Calculated properties

- cubic ordered Ga₀.₇₅Al₀.₂₅P (P4̄3m), Ce_Al, chemically ordered alloy: r2SCAN shortest Ce–P separation, defect charge +1 2.61 Å, distance of the Ce atom from the lattice site, charge +1 0.93 Å, shortest Ce–P separation, defect charge 0 2.72 Å, distance of the Ce atom from the lattice site, charge 0 0.11 Å